Relaxed structures from a DFT study of these cases:
- a Ga vacancy with added H near the interface of SiO2 on the polar faces of GaN
- a Ga vacancy near the interface of SiO2 on the polar faces of GaN

They can include metastable forms and reference structures, such as a clean host or a free molecule. Learned potentials proposed many of the starting structures, and made any amorphous part.

A periodic cell (Ga78H7N75O73Si33, charge +1, net moment 1 μB), relaxed in r2SCAN:
266
Lattice="11.4786 0 0 -0.4415 11.4701 0 0.483 -0.349 25.1699" pbc="T T T"
N 2.318 8.872 0.442
N 8.471 7.229 0.509
N 4.61 11.143 0.606
N 9.4 4.208 0.699
N 6.263 4.91 0.741
N 3.238 5.762 0.725
N 0.136 6.506 0.728
N 5.422 8.043 0.69
N 10.731 9.591 0.829
N 7.737 10.383 0.847
N 1.909 0.487 0.855
N 10.333 1.214 0.903
N 7.216 1.952 0.892
N 1.029 3.497 0.852
N 4.13 2.748 0.969
Ga 10.269 7.762 1.249
Ga 4.088 9.378 1.223
Ga 8.031 5.456 1.261
Ga 1.899 7.092 1.274
Ga 7.211 8.576 1.325
Ga 1.052 10.114 1.326
Ga 6.773 0.142 1.386
Ga 3.741 0.909 1.358
Ga 8.996 2.458 1.431
Ga 2.783 4.024 1.438
Ga 11.139 4.764 1.365
Ga 5.017 6.232 1.373
Ga 0.582 1.732 1.496
Ga 5.902 3.215 1.518
Ga 9.473 10.917 1.488
N 10.275 7.804 3.244
N 4.115 9.347 3.228
N 3.708 0.917 3.343
N 11.172 4.752 3.329
N 8.086 5.519 3.251
N 5.015 6.289 3.316
N 1.925 7.082 3.262
N 7.21 8.562 3.282
N 1.05 10.095 3.296
N 6.773 0.15 3.35
N 0.607 1.71 3.421
N 8.979 2.464 3.386
N 5.9 3.221 3.432
N 2.793 4.01 3.373
N 9.444 10.876 3.414
Ga 3.249 5.805 3.949
Ga 0.147 6.554 3.897
Ga 8.53 7.282 3.923
Ga 5.433 8.081 3.936
Ga 10.762 9.567 3.938
Ga 1.936 0.41 3.955
Ga 10.313 1.198 4.019
Ga 7.219 1.932 4.005
Ga 4.118 2.714 3.989
Ga 1.028 3.504 3.995
Ga 9.398 4.265 3.96
Ga 6.344 5.028 3.979
Ga 2.385 8.847 3.953
Ga 7.662 10.343 3.956
Ga 4.571 11.098 3.976
N 1.923 0.418 5.917
N 7.219 1.946 5.945
N 4.125 2.733 5.939
N 1.035 3.492 5.937
N 9.406 4.261 5.921
N 6.35 5.029 5.921
N 3.271 5.804 5.894
N 0.161 6.553 5.883
N 8.538 7.289 5.891
N 5.452 8.082 5.915
N 2.401 8.861 5.937
N 10.767 9.582 5.901
N 7.671 10.348 5.912
N 10.32 1.187 5.975
N 4.582 11.104 5.952
Ga 6.802 0.158 6.548
Ga 3.691 0.935 6.516
Ga 8.978 2.471 6.549
Ga 2.803 4.035 6.53
Ga 11.176 4.761 6.51
Ga 1.946 7.06 6.496
Ga 10.292 7.812 6.519
Ga 7.211 8.564 6.531
Ga 1.038 10.114 6.535
Ga 9.436 10.848 6.54
Ga 0.62 1.704 6.556
Ga 5.906 3.25 6.554
Ga 8.088 5.526 6.591
Ga 5.041 6.302 6.623
Ga 4.178 9.326 6.689
N 6.826 0.178 8.504
N 3.663 1.003 8.463
N 0.633 1.709 8.545
N 8.984 2.456 8.496
N 5.914 3.23 8.51
N 2.767 4.062 8.478
N 11.168 4.747 8.469
N 5.06 6.24 8.518
N 1.955 7.068 8.461
N 10.291 7.811 8.492
N 7.444 8.627 8.457
N 0.987 10.147 8.528
N 9.45 10.846 8.508
N 8.091 5.5 8.574
N 4.09 9.456 8.673
Ga 4.105 2.795 9.038
Ga 0.175 6.535 8.966
Ga 2.324 8.869 9.016
Ga 4.586 11.265 9.048
Ga 1.967 0.432 9.134
Ga 10.309 1.18 9.059
Ga 7.22 1.966 9.145
Ga 1.04 3.529 9.11
Ga 9.419 4.218 9.145
Ga 3.35 5.816 9.105
Ga 6.292 5.022 9.22
Ga 8.546 7.254 9.212
Ga 10.739 9.567 9.175
Ga 7.686 10.388 9.194
H 5.777 7.668 10.296
N 4.049 2.771 10.929
N 0.255 6.531 10.884
Ga 4.294 9.302 10.861
N 10.347 1.159 10.988
N 4.618 11.177 11.021
N 7.2 1.945 11.107
N 0.995 3.516 11.136
N 9.427 4.181 11.102
N 3.303 5.774 11.118
N 2.43 8.84 11.075
N 7.791 10.363 11.138
N 8.568 7.256 11.199
N 10.84 9.479 11.211
N 2.013 0.424 11.266
N 6.263 4.951 11.282
Ga 1.989 7.045 11.342
N 5.602 7.974 11.267
Ga 0.599 1.691 11.45
Ga 11.154 4.838 11.634
Ga 6.834 0.143 11.727
Ga 3.856 1.034 11.706
Ga 8.988 2.386 11.727
Ga 5.787 3.112 11.712
Ga 10.382 7.617 11.671
Ga 1.132 10.067 11.749
Ga 2.8 3.993 11.778
Ga 8.066 5.427 11.774
Ga 9.575 10.872 11.758
Ga 7.345 8.623 11.925
Ga 4.982 6.245 12.019
O 10.752 6.021 13.112
O 4.887 1.994 13.178
H 2.767 3.946 13.3
O 10.778 -0.153 13.427
O 8.958 1.796 13.438
O 6.149 11.218 13.445
O 8.26 5.278 13.556
O 7.431 8.903 13.721
O 1.185 9.794 13.725
O 4.737 6.364 13.823
H 0.352 10.245 14.018
Si 9.674 5.53 14.262
Si 9.738 0.733 14.365
Si 6.972 10.282 14.458
O 2.89 7.96 14.747
Si 4.934 2.376 14.78
O 6.035 3.589 14.83
O 10.16 4.158 14.938
O 3.411 10.561 14.932
Si 2.283 9.42 15.005
O 8.281 11.106 14.999
Si 3.802 6.619 15.106
O 3.485 2.871 15.3
O 2.708 5.415 15.274
O 9.644 6.764 15.308
O 10.559 1.562 15.493
O 5.36 1.117 15.693
O 0.954 3.368 15.711
O 5.916 10.087 15.692
Si 10.854 3.096 15.944
Si 2.446 3.946 15.927
O 7.301 5.855 15.965
Si 4.62 11.016 15.963
Si 6.719 4.324 16.115
O 1.408 9.531 16.313
Si 8.477 6.915 16.412
O 4.606 6.817 16.532
O 8.139 8.493 16.614
O 7.837 3.314 16.683
O 10.415 9.882 16.839
O 5.522 4.472 17.203
O 10.275 3.284 17.462
O 2.607 4.08 17.502
Si 8.925 9.641 17.467
O 4.082 10.781 17.463
Si 0.374 9.577 17.553
O 7.978 10.93 17.677
Si 5.172 5.938 17.824
O 9.039 6.437 17.849
Si 8.736 3.179 18.036
O 0.431 8.14 18.297
O 0.823 10.78 18.548
O 6.521 6.417 18.633
O 8.455 1.792 18.796
Si 2.678 4.833 18.914
O 3.997 5.787 18.915
Si 4.758 -0.196 18.999
Si 7.895 0.29 18.982
Si 8.051 5.952 19.044
O 9.308 9.193 18.984
O 6.303 0.244 19.107
O 8.273 4.341 19.078
O 3.884 1.148 19.246
O 1.381 5.771 19.154
Si 0.915 7.261 19.583
O 2.803 3.63 19.961
O 3.914 10.034 19.98
Si 1.107 -0.166 20.093
O 2.2 7.999 20.221
O 1.584 1.361 20.336
Si 3.057 2.077 20.3
Si 9.338 10.093 20.346
O 8.043 11.055 20.323
O 8.514 6.611 20.434
O 10.594 11.102 20.477
O 11.154 7.101 20.626
Si 2.788 9.334 20.93
O 1.568 10.39 21.063
Si 9.695 7.344 21.276
O 9.401 8.931 21.45
O 3.946 2.179 21.642
O 5.346 0.043 22.323
O 3.222 8.901 22.436
Si 4.837 1.489 22.788
O 9.621 6.746 22.799
O 5.72 8.978 23.404
O 6.06 2.255 23.537
O 4.927 4.485 23.507
O 11.069 4.62 23.534
O 1.114 7.669 23.526
O 9.802 2.245 23.612
O 8.374 4.424 23.635
O 2.337 5.056 23.567
O 1.14 1.196 23.73
O 6.969 6.577 23.659
O 7.801 -0.233 23.797
O 4.277 6.929 23.807
O 8.322 8.65 23.836
Si 2.302 8.706 23.781
Ga 5.612 10.721 23.773
O 9.926 10.663 23.82
Ga 0.775 5.914 23.935
Si 8.524 7.062 23.942
O 1.688 10.218 23.873
O 3.716 1.066 23.95
Si 9.807 3.785 24.042
Ga 6.613 4.017 23.957
Ga 10.873 0.905 24.097
Si 3.787 5.398 24.096
Si 5.737 7.58 24.089
Si 8.459 10.185 24.243
Si 2.337 0.297 24.263
H 7.674 1.567 25.036
H 1.523 3.098 24.997
H 11.164 9.361 24.981
H 4.682 2.417 25.122

A periodic cell (Ga78H7N75O73Si33, charge +4), relaxed in r2SCAN:
266
Lattice="11.4786 0 0 -0.4415 11.4701 0 0.483 -0.349 25.1699" pbc="T T T"
N 2.264 8.856 0.405
N 8.433 7.199 0.5
N 4.563 11.124 0.565
N 9.359 4.178 0.687
N 6.218 4.885 0.748
N 3.188 5.741 0.708
N 0.081 6.481 0.678
N 5.381 8.01 0.684
N 1.852 0.467 0.825
N 0.974 3.471 0.822
N 10.678 9.562 0.8
N 7.697 10.356 0.844
N 10.287 1.196 0.883
N 7.173 1.936 0.874
N 4.077 2.731 0.936
Ga 4.026 9.367 1.127
Ga 7.993 5.423 1.197
Ga 1.835 7.076 1.19
Ga 10.23 7.737 1.192
Ga 6.724 0.123 1.308
Ga 3.681 0.89 1.276
Ga 11.095 4.745 1.315
Ga 4.962 6.197 1.322
Ga 7.18 8.552 1.257
Ga 0.993 10.101 1.265
Ga 8.953 2.43 1.4
Ga 2.724 3.992 1.377
Ga 9.44 10.9 1.442
Ga 0.533 1.707 1.461
Ga 5.846 3.177 1.478
N 8.045 5.485 3.228
N 1.843 7.064 3.209
N 10.226 7.786 3.22
N 4.024 9.354 3.167
N 6.71 0.141 3.307
N 3.634 0.91 3.297
N 2.723 3.968 3.335
N 11.117 4.73 3.306
N 4.943 6.254 3.345
N 7.165 8.547 3.287
N 0.974 10.087 3.252
N 0.548 1.684 3.403
N 8.919 2.438 3.382
N 5.831 3.183 3.418
N 9.398 10.859 3.392
Ga 5.341 8.103 3.734
Ga 3.111 5.761 3.83
Ga 8.505 7.237 3.835
Ga 1.877 0.386 3.923
Ga 9.358 4.23 3.931
Ga 6.321 4.964 3.872
Ga 0.079 6.526 3.86
Ga 2.286 8.832 3.866
Ga 10.71 9.55 3.907
Ga 7.615 10.375 3.856
Ga 4.499 11.114 3.893
Ga 10.263 1.179 3.99
Ga 7.161 1.905 3.976
Ga 4.042 2.682 3.959
Ga 0.96 3.472 3.96
N 3.147 5.758 5.85
N 5.348 8.094 5.834
N 1.864 0.384 5.905
N 7.138 1.924 5.945
N 4.048 2.711 5.943
N 0.966 3.464 5.915
N 9.337 4.245 5.917
N 6.289 5.001 5.911
N 0.084 6.526 5.873
N 8.48 7.257 5.883
N 2.284 8.835 5.85
N 10.7 9.557 5.891
N 7.6 10.354 5.897
N 4.508 11.12 5.882
N 10.254 1.16 5.963
Ga 4.928 6.273 5.999
Ga 7.153 8.558 6.069
Ga 6.701 0.139 6.532
Ga 3.611 0.91 6.537
Ga 0.566 1.671 6.537
Ga 8.912 2.443 6.516
Ga 5.818 3.214 6.529
Ga 2.712 3.982 6.527
Ga 11.122 4.729 6.505
Ga 1.856 7.06 6.46
Ga 10.245 7.8 6.507
Ga 4.016 9.369 6.476
Ga 9.389 10.824 6.519
Ga 8.033 5.5 6.571
Ga 0.964 10.096 6.556
N 1.932 7.06 8.412
N 3.942 9.444 8.436
N 6.725 0.119 8.517
N 3.619 0.929 8.505
N 0.595 1.663 8.51
N 8.898 2.419 8.464
N 5.82 3.257 8.509
N 2.703 4.011 8.49
N 11.137 4.712 8.471
N 10.235 7.801 8.491
N 9.402 10.787 8.49
N 8.023 5.486 8.576
N 0.948 10.101 8.556
N 6.872 8.422 8.754
H 4.566 8.731 8.785
Ga 10.286 1.169 9.029
Ga 0.151 6.513 9.008
Ga 4.024 2.728 9.111
Ga 9.422 4.134 9.147
Ga 7.146 1.93 9.155
Ga 0.941 3.422 9.215
N 6.093 7.723 9.152
Ga 2.249 8.827 9.175
Ga 4.494 11.169 9.172
Ga 1.889 0.399 9.25
Ga 2.901 5.699 9.306
Ga 10.716 9.55 9.271
Ga 7.724 10.63 9.314
Ga 8.803 7.005 9.416
Ga 6.5 4.737 9.463
N 10.233 1.157 10.903
N 0.242 6.522 10.873
N 3.995 2.755 10.988
N 7.122 1.946 11.097
N 9.369 4.197 11.078
N 3.275 5.771 11.114
N 2.396 8.797 11.092
N 4.53 11.136 11.123
N 0.909 3.422 11.229
N 7.743 10.358 11.165
N 1.929 0.407 11.298
N 6.248 4.93 11.334
N 8.551 7.251 11.259
N 10.798 9.476 11.297
N 5.515 8.051 11.505
Ga 4.168 9.308 11.559
Ga 8.933 2.395 11.7
Ga 11.127 4.841 11.651
Ga 6.77 0.156 11.777
Ga 3.745 1.032 11.799
Ga 0.426 1.554 11.77
Ga 5.71 3.076 11.844
Ga 1.92 7.03 11.824
Ga 10.412 7.598 11.815
Ga 9.561 10.901 11.781
Ga 2.73 3.976 11.852
Ga 8.06 5.423 11.89
Ga 7.267 8.612 12.012
Ga 1.126 10.041 11.958
Ga 4.949 6.299 12.067
O 10.647 6.063 13.078
O 10.982 0.366 13.215
O 4.905 2.003 13.239
H 1.71 6.856 13.319
H 2.747 4.018 13.369
O 8.944 1.996 13.451
O 6.219 11.209 13.477
O 8.242 5.26 13.639
O 1.507 9.736 13.672
O 7.599 8.95 13.752
O 4.808 6.211 13.86
Si 9.838 0.963 14.317
Si 9.663 5.577 14.329
Si 7.132 10.334 14.488
O 3.214 8.045 14.835
O 8.525 11.156 14.785
Si 5.005 2.414 14.87
O 6.122 3.608 14.87
O 10.251 4.244 14.966
Si 2.433 9.463 14.968
O 3.591 10.613 14.963
Si 3.937 6.632 15.175
O 3.552 2.927 15.327
O 9.673 6.839 15.318
O 2.789 5.48 15.367
O 10.607 1.694 15.51
O 1.038 3.449 15.737
O 5.477 1.169 15.754
O 6.131 10.207 15.756
Si 10.949 3.207 16.005
Si 2.531 4.005 15.993
O 7.407 5.855 16.026
Si 4.76 11.053 16.016
Si 6.82 4.323 16.175
O 1.574 9.511 16.311
Si 8.546 6.956 16.479
O 4.788 6.788 16.568
O 7.956 3.316 16.712
O 8.218 8.535 16.665
O 10.534 9.864 16.853
O 5.642 4.449 17.282
O 10.383 3.375 17.516
Si 0.521 9.573 17.52
Si 9.062 9.654 17.51
O 4.225 10.803 17.509
O 2.701 4.078 17.564
O 8.152 10.979 17.689
Si 5.291 5.929 17.884
O 9.142 6.469 17.894
Si 8.844 3.209 18.082
O 0.534 8.15 18.307
O 0.94 10.779 18.534
O 6.629 6.43 18.689
O 8.598 1.819 18.838
Si 4.897 -0.174 19.043
Si 8.035 0.314 19.002
Si 2.776 4.865 18.96
O 4.096 5.812 18.953
O 9.412 9.188 19.027
O 6.443 0.269 19.131
O 8.367 4.363 19.121
Si 8.154 5.971 19.087
O 1.48 5.798 19.201
O 4.016 1.164 19.315
Si 1.008 7.291 19.599
O 2.912 3.67 20.012
O 4.055 10.04 20.014
Si 1.21 -0.135 20.056
O 1.641 1.41 20.266
Si 3.119 2.103 20.298
O 2.277 8.047 20.257
Si 9.452 10.102 20.373
O 8.164 11.071 20.351
O 8.607 6.627 20.484
O 10.716 11.097 20.498
O 11.254 7.123 20.665
Si 2.883 9.386 20.928
O 1.71 10.489 21.063
Si 9.793 7.37 21.295
O 9.496 8.952 21.502
O 3.914 2.199 21.707
O 5.362 0.055 22.275
O 3.244 8.957 22.476
Si 4.818 1.467 22.79
O 9.686 6.748 22.833
O 5.727 8.949 23.404
O 4.898 4.453 23.506
O 11.056 4.54 23.526
O 1.091 7.638 23.482
O 6.025 2.22 23.596
O 9.711 2.202 23.62
O 2.297 5.028 23.559
O 6.958 6.542 23.642
O 1.103 1.21 23.718
O 8.347 4.431 23.653
Si 2.245 8.708 23.731
Ga 5.59 10.695 23.703
O 7.772 -0.249 23.819
O 4.258 6.9 23.789
O 8.292 8.615 23.846
O 9.903 10.634 23.834
O 3.704 0.966 23.947
Ga 6.586 3.99 23.916
Ga 0.722 5.889 23.85
Si 8.518 7.026 23.906
O 1.562 10.188 23.869
Ga 10.836 0.887 24.046
Si 9.771 3.745 24.018
Si 3.75 5.374 24.056
Si 5.72 7.54 24.053
Si 2.28 0.268 24.218
Si 8.43 10.156 24.22
H 7.633 1.566 25.015
H 1.457 3.066 24.966
H 11.107 9.34 24.952
H 4.661 2.414 25.089

A periodic cell (Ga78H7N75O73Si33, charge +4), relaxed in r2SCAN:
266
Lattice="11.4786 0 0 -0.4415 11.4701 0 0.483 -0.349 25.1699" pbc="T T T"
N 2.278 8.853 0.403
N 8.449 7.198 0.502
N 4.577 11.124 0.561
N 9.376 4.176 0.686
N 6.233 4.882 0.742
N 3.201 5.738 0.704
N 0.098 6.479 0.68
N 5.397 8.011 0.681
N 1.868 0.464 0.828
N 0.989 3.469 0.826
N 10.697 9.562 0.802
N 7.713 10.358 0.846
N 10.304 1.196 0.884
N 7.189 1.935 0.873
N 4.092 2.728 0.938
Ga 4.039 9.368 1.125
Ga 8.007 5.42 1.194
Ga 1.852 7.074 1.194
Ga 10.248 7.737 1.192
Ga 6.736 0.124 1.308
Ga 3.697 0.887 1.284
Ga 11.11 4.743 1.319
Ga 4.976 6.195 1.316
Ga 7.195 8.553 1.257
Ga 1.012 10.098 1.272
Ga 8.968 2.429 1.402
Ga 2.739 3.99 1.381
Ga 9.459 10.9 1.442
Ga 0.55 1.706 1.466
Ga 5.86 3.175 1.477
N 8.058 5.481 3.223
N 1.862 7.063 3.213
N 10.248 7.786 3.218
N 4.038 9.356 3.154
N 6.722 0.143 3.304
N 3.652 0.905 3.302
N 2.738 3.965 3.339
N 11.132 4.729 3.309
N 4.956 6.249 3.329
N 7.183 8.547 3.292
N 0.996 10.082 3.259
N 0.566 1.682 3.408
N 8.934 2.437 3.383
N 5.844 3.181 3.416
N 9.42 10.859 3.392
Ga 5.346 8.1 3.723
Ga 3.13 5.759 3.833
Ga 8.528 7.23 3.823
Ga 7.634 10.386 3.845
Ga 1.895 0.382 3.93
Ga 9.372 4.23 3.932
Ga 6.33 4.964 3.867
Ga 0.1 6.526 3.863
Ga 2.312 8.83 3.881
Ga 10.731 9.55 3.911
Ga 4.515 11.105 3.902
Ga 10.28 1.179 3.993
Ga 7.174 1.906 3.977
Ga 4.056 2.677 3.963
Ga 0.975 3.471 3.965
N 5.365 8.092 5.781
N 1.882 0.379 5.911
N 7.151 1.927 5.945
N 4.059 2.703 5.948
N 0.978 3.464 5.921
N 9.347 4.25 5.919
N 6.296 4.999 5.904
N 3.166 5.754 5.855
N 0.102 6.526 5.877
N 8.499 7.255 5.872
N 2.323 8.828 5.864
N 10.726 9.558 5.895
N 7.621 10.361 5.89
N 4.529 11.107 5.886
N 10.267 1.162 5.968
Ga 4.945 6.281 6.002
Ga 7.171 8.561 5.983
Ga 6.716 0.14 6.532
Ga 3.633 0.894 6.543
Ga 0.583 1.667 6.538
Ga 8.924 2.447 6.517
Ga 5.828 3.214 6.527
Ga 2.727 3.978 6.528
Ga 11.134 4.731 6.506
Ga 1.877 7.057 6.468
Ga 10.26 7.802 6.505
Ga 4.063 9.351 6.541
Ga 9.41 10.822 6.519
Ga 8.035 5.503 6.561
Ga 1.001 10.084 6.564
N 1.934 7.047 8.422
N 6.745 0.14 8.518
N 3.643 0.91 8.512
N 0.605 1.654 8.514
N 8.904 2.44 8.467
N 5.819 3.259 8.51
N 2.709 4 8.496
N 11.137 4.718 8.475
N 10.221 7.805 8.491
N 4.099 9.367 8.471
N 9.42 10.786 8.493
N 7.991 5.512 8.571
N 1.008 10.069 8.563
N 5.858 8.027 8.686
N 6.876 8.531 8.733
Ga 10.286 1.173 9.019
Ga 0.139 6.526 9.007
Ga 7.153 1.934 9.149
Ga 4.029 2.71 9.105
Ga 9.412 4.166 9.142
Ga 4.521 11.104 9.147
Ga 1.909 0.381 9.237
Ga 0.939 3.42 9.206
Ga 2.391 8.804 9.152
Ga 2.903 5.69 9.306
Ga 10.753 9.544 9.25
Ga 7.718 10.594 9.282
Ga 8.688 7.102 9.35
Ga 6.478 4.749 9.453
H 5.463 7.898 10.606
N 10.227 1.166 10.896
N 0.238 6.524 10.873
N 3.989 2.757 10.986
N 7.119 1.948 11.096
N 9.357 4.206 11.075
N 3.272 5.771 11.124
N 2.391 8.79 11.099
N 4.531 11.144 11.13
N 0.899 3.424 11.23
N 8.514 7.266 11.233
N 7.735 10.352 11.159
N 1.924 0.404 11.295
N 6.231 4.937 11.34
N 10.788 9.476 11.286
Ga 11.116 4.846 11.646
N 5.468 8.038 11.617
Ga 4.092 9.379 11.634
Ga 8.929 2.402 11.691
Ga 6.774 0.162 11.776
Ga 3.735 1.035 11.787
Ga 0.423 1.554 11.757
Ga 5.706 3.065 11.837
Ga 2.714 3.964 11.848
Ga 1.904 7.029 11.825
Ga 10.392 7.597 11.778
Ga 9.557 10.909 11.755
Ga 8.053 5.432 11.874
Ga 1.104 10.038 11.941
Ga 7.312 8.627 12.035
Ga 4.904 6.204 12.16
O 10.616 6.076 13.066
O 10.967 0.358 13.206
O 4.901 2.003 13.239
H 1.715 6.842 13.323
O 8.914 1.976 13.438
H 2.762 4.034 13.365
O 6.179 11.147 13.461
O 8.213 5.286 13.629
O 1.533 9.733 13.649
O 7.546 8.907 13.789
O 4.816 6.214 13.937
Si 9.819 0.952 14.303
Si 9.64 5.582 14.319
Si 7.106 10.317 14.498
O 8.502 11.14 14.763
Si 4.987 2.419 14.868
O 6.1 3.616 14.875
O 10.229 4.238 14.941
O 3.203 8.047 14.861
Si 2.422 9.468 14.971
O 3.585 10.613 14.961
Si 3.911 6.634 15.232
O 3.53 2.928 15.32
O 9.657 6.829 15.326
O 2.764 5.482 15.399
O 10.582 1.691 15.495
O 1.014 3.451 15.738
O 5.462 1.174 15.753
O 6.116 10.216 15.774
Si 10.923 3.206 15.989
Si 2.509 3.996 16.005
O 7.381 5.858 16.032
Si 4.743 11.062 16.024
Si 6.797 4.327 16.182
O 1.547 9.532 16.3
Si 8.527 6.952 16.483
O 4.754 6.796 16.625
O 7.933 3.317 16.713
O 8.2 8.531 16.665
O 10.513 9.863 16.853
O 5.621 4.448 17.291
O 10.359 3.373 17.501
Si 0.503 9.582 17.52
Si 9.043 9.65 17.512
O 4.195 10.811 17.51
O 2.694 4.05 17.575
O 8.133 10.975 17.686
Si 5.271 5.915 17.922
O 9.12 6.466 17.899
Si 8.826 3.204 18.08
O 0.531 8.159 18.305
O 0.919 10.79 18.53
O 6.612 6.416 18.717
O 8.583 1.812 18.834
Si 4.874 -0.168 19.045
Si 8.014 0.31 19
Si 2.749 4.843 18.972
O 4.08 5.775 18.991
O 9.391 9.181 19.027
O 6.422 0.271 19.123
O 8.357 4.355 19.125
Si 8.144 5.962 19.1
O 1.457 5.791 19.174
O 3.995 1.17 19.316
Si 1.004 7.287 19.589
O 2.852 3.655 20.032
O 4.033 10.046 20.014
Si 1.188 -0.153 20.065
O 2.29 8.018 20.242
O 1.635 1.382 20.307
Si 3.103 2.095 20.317
O 8.138 11.062 20.348
Si 9.43 10.097 20.373
O 8.608 6.616 20.492
O 10.689 11.097 20.492
O 11.253 7.129 20.659
Si 2.871 9.364 20.923
O 1.669 10.435 21.055
Si 9.794 7.367 21.298
O 9.485 8.947 21.5
O 3.929 2.203 21.705
O 5.371 0.055 22.275
O 3.246 8.943 22.467
Si 4.832 1.469 22.79
O 9.698 6.749 22.835
O 5.736 8.949 23.396
O 4.911 4.451 23.503
O 11.071 4.541 23.524
O 1.095 7.64 23.486
O 6.041 2.22 23.592
O 9.728 2.2 23.618
O 2.311 5.031 23.551
O 6.972 6.541 23.641
O 1.118 1.208 23.722
O 8.363 4.43 23.652
Si 2.254 8.705 23.733
Ga 5.603 10.695 23.702
O 7.786 -0.252 23.817
O 4.273 6.898 23.789
O 9.918 10.633 23.835
O 3.716 0.972 23.947
Ga 6.6 3.989 23.916
Ga 0.737 5.887 23.854
Si 8.531 7.025 23.91
O 8.303 8.614 23.852
O 1.583 10.189 23.867
Ga 10.851 0.886 24.049
Si 9.787 3.744 24.017
Si 3.764 5.373 24.054
Si 5.734 7.542 24.051
Si 2.297 0.268 24.223
Si 8.445 10.155 24.223
H 7.65 1.566 25.014
H 1.472 3.063 24.97
H 11.128 9.339 24.953
H 4.67 2.41 25.092
